crystal & space group & system & theory & remark & energy of formation [eV/atom] \\
\hline
rhombohedral AlGa$_2$ScO$_6$ & R3, rhombohedral & - & r2SCAN & - & -2.8 \\
trigonal Zr$_2$Si$_6$C$_5$Ge$_3$ & P3m1, trigonal & - & rev-vdW-DF2 & - & 0.1 \\
trigonal TiSi$_3$C$_4$ & P3m1, trigonal & - & PET-OMat-S (machine-learned potential) & - & -0.2 \\
monoclinic In$_4$PAs$_2$Sb & Cm, monoclinic & - & rSCAN & doubtful: it includes the strain energy of another functional's geometry & -0.3 \\
monoclinic Bi$_2$PdS$_6$ & C2/m, monoclinic & - & r2SCAN & doubtful: it includes the strain energy of another functional's geometry & -0.2 \\
InSbSeTe$_2$ & - & 2D slab & TPSS & doubtful: it includes the strain energy of another functional's geometry & -0.3 \\
high-temperature clinopyroxene CrLiSi$_2$O$_6$ & - & spins ferromagnetic & r2SCAN & - & -2.8 \\
HgPbSTe & R3m & - & PBE & doubtful: it includes the strain energy of another functional's geometry & -0.3 \\